When the band of the symmetric N-C stretch of CH3 bonded to N (3 modes per cell) at the reacting site after the step N-H* + Hf(NMe2)4 → N-Hf(NMe2)3* + HNMe2 on AlN(10-10) slab with a single H adsorbed on every top-layer N and a single NH2 on every top-layer Al (simulation cell of 0.9 nm²) is calculated with DFT (PBEsol) (remark: the product may have lower forms), the intensity-weighted centroid of the harmonic frequencies is 962 cm⁻¹.
When fluorine on the oxygen site neighboring gallium on the zirconium site in monoclinic ZrO2 [P21/c] (charge -1, spin 1/2, on the O site with 3 Zr at a mean 2.09 Å, about C1 symmetry, nucleus: O with 2 Zr at 2.03 to 2.06 Å and 1 Ga at 2.07 Å, 2.07 Å from the atom with the most spin) is calculated with hybrid DFT (HSE06) (remark: this charge is never the stable one), the ¹⁷O principal hyperfine coupling constant (smallest in magnitude) is -32.4 MHz, the intermediate-magnitude principal value of the ¹⁷O hyperfine tensor is -32.7 MHz, the ¹⁷O principal hyperfine coupling constant (largest in magnitude) is -49.5 MHz and the core-polarization contribution to the ¹⁷O isotropic hyperfine coupling constant is 3.89 MHz.
We ran ωB97M-V/C-PCM//B3LYP-D4 on the aqueous cleavage of the Ge-Si bond of GeH2-Si on an edge of a ten-atom cage cut from silicon and capped with H, as on a (100) face, with Si elsewhere (a cluster model of SiGe) by OH⁻ (3 further explicit waters, etchant at 1 mol/L, direct path with no adduct) (remark: this method missed its lab check; the change with temperature is unreliable; ωB97M-V's barriers for Ge and SiGe are far above those from measured etch rates) and found that its log10 k (Eyring, per bond, k in s⁻¹, 80 °C, 1 M etchant) is -5.1.
We ran DFT (r2SCAN) on bismuth on the silicon site in Ti5Si3 [P63/mcm] (remark: not checked against measurements) and found that its heat of solution of bismuth (references: bulk Bi and bulk Si) is 2.27 eV.
When an O atom (bonded to 2 In and 1 Ga; 2.95 Å from the defect) at an O vacancy holding two H (charge +2; as one H on metal and a hydroxyl; the missing O was bonded to 1 In and 2 Ga; nearest metals Ga at 1.9 Å, In at 2.1 Å, Ga at 2.5 Å, In at 3.1 Å and Ga at 3.5 Å) in amorphous indium gallium zinc oxide with an atomic ratio of In:Ga:Zn = 2:3:1 is calculated with DFT (r2SCAN) (remark: such values missed their lab check; a learned potential made the glass), the ¹⁷O NMR quadrupolar coupling parameter C_Q is 5.32 MHz and the quadrupole asymmetry parameter η is 0.49.
When an ordered monolayer of the sulfonic acid C6H6O3S (R-SO3H → RSO3* + H*, R = phenyl, H* on a surface anion) on bare (100)-oriented MgO surface (coverage 3.79 molecules nm⁻², 2 per surface cell) is calculated with rev-vdW-DF2 (remark: this kind of calculation missed its lab check; such tilts were far too large), the mean tilt angle θ of the tails relative to the surface normal is 10 deg.
We ran rev-vdW-DF2 on CH3CH2OH(a) → CH3CHOH(a) + H(a) on Ru(0001) precovered with 1.3 2,4-dimethylpentadienyl/nm² (1.59 nm² cell, dmpd: 2,4-dimethylpentadienyl) and found that its d(C–H) at the transition state for the bond being cleaved is 1.50 Å, its imaginary frequency of the transition state (magnitude, rigid slab) is 916 cm⁻¹, its Q_ads^TS (Bader, net) is -0.18 e and its zero-point energy correction to the forward activation energy is -0.16 eV.
When an ordered monolayer of the amine C18H39N (R-NH2 → RNH2*, R = octadecyl) on adsorbate-free Pt(111) surface (coverage 5 molecules nm⁻², 1 per surface cell) is calculated with optB88-vdW on rev-vdW-DF2 geometries (remark: not checked against measurements; noisy by about 0.05 eV), the work function of the bare surface is 5.99 eV.
We ran RPBE at r2SCAN's lattice on silicon on the indium site neighboring a hydrogen interstitial defect in CuAu-type In0.5Ga0.5As (In and Ga in alternate (001) planes (the real alloy is mostly random), charge 0, Cs symmetry, local vibrational mode: the 3rd highest of 5, a bend or wag of H across its bond to Si) and found that its harmonic wavenumber for a supercell of 64 lattice sites with single-k-point sampling is 784 cm⁻¹.
When clean Si-Co-Si trilayer-terminated CoSi2(111) with adsorbed MoOCl4 (intact molecule, surface coverage 0.91 nm^-2) is calculated with vdW-DF2 (remark: partly dissociated, with a bond stretched by over 18%; at best metastable, as a reacted form is lower in r2SCAN+rVV10), the shortest bond from adsorbate O to surface Si is 1.68 Å.
We ran r2SCAN+rVV10//rev-vdW-DF2 on Ir(C2H4)2(acac) adsorbed on Ir(111) precovered with 23.0 B per nm² (1.61 nm² cell, acac: acetylacetonate) (remark: the same calculation in rev-vdW-DF2 missed its lab check on clean surfaces; the layer has a lower arrangement that the search missed; the search may have missed a lower arrangement of the layer) and found that its ΔE_ads (negative for stable adsorption) is -2.94 eV.
When sulfur on the oxygen site neighboring a vacancy on the oxygen sublattice in monoclinic HfO2 (O sites: CN = 3 to Hf, d_avg = 2.08 Å, and CN = 3 to Hf, d_avg = 2.08 Å, M = 1 μB (q = +3), 0 μB (q = +2), metastable at q = +2) is calculated with HISS (remark: it has rearranged away from the named sites; one charge is never the lowest (negative U); the host also self-traps holes; such values missed their lab check), the classical (Franck-Condon) emission energy for radiative hole capture at charge +2 is 0.46 eV and the vertical photoionization energy for hole emission from charge state +3 is 2.98 eV.
We ran HISS on the oxygen vacancy with added NH near the interface of HfO2 on silicon(001) (0.3 Å deep in a-HfO2 from interface 1 (top (001) surface of Si)) (remark: one site in one model; the defect moves or rebonds away from this site; a nearby site is lower; the passivant doesn't stay bonded at the defect; includes a wider rearrangement of the stack; its depth differs with its charge; not checked against measurements) and found that its binding energy relative to the gas-phase NH radical (positive when bound), Fermi energy at the VBM of Si is 8.32 eV and its passivation energy relative to a free NH radical (positive for binding), mid-gap Fermi level in Si is 6.91 eV.
We ran RPBE//r2SCAN+rVV10 on the removal of one surface atom as GeCl(g) on Ge(100)-(2×1), with one OH and one H on each dimer, and every OH on the same side of the row, after replacing 1.6 OH per nm² by Cl (1.28 nm² cell) (remark: not checked against measurements; an upper bound) and found that its removal energy at the easiest site found, with any ligands taken from the surface is 3.48 eV.
We ran HSE06 on r2SCAN geometries on an O atom (bonded to 3 In and 1 Zn; 3.07 Å from the defect) at an O vacancy holding one H (charge -1; as H on metal; the missing O was bonded to 2 In and 2 Zn; nearest metals In at 1.4 Å, In at 2.3 Å, Zn at 2.4 Å, Zn at 3.1 Å and Zn at 3.1 Å) in amorphous indium gallium zinc oxide with an atomic ratio of In:Ga:Zn = 2:1:3 (remark: such values missed their lab check; a learned potential made the glass; it may ionize in a larger cell; metals trap two of the electrons, and in HSE06 such forms are almost never as stable as charge +1) and found that its ¹⁷O NMR quadrupolar coupling parameter C_Q is 4.49 MHz.
We ran rev-vdW-DF2 on the band of the symmetric N-H stretch of NH2 bonded to Hf and Si (one mode per cell) at the reacting site after the step N-H* + Hf(NEtMe)4 → N-Hf(NEtMe)3* + HNEtMe on Si(100)-(2×1) with 0.5 ML NH2 and 0.5 ML H (one of each on every dimer, NH2 all on one side of the row) (simulation cell of 1.2 nm²) (remark: not checked against measurements; the product may have lower forms) and found that its IR intensity per cell with the field normal to the surface is 0.4 km/mol.